* SeTeW [Pm]: r2SCAN+D3(BJ) min. optical phonon freq. at Γ (imag. as negative) 85.30 cm-1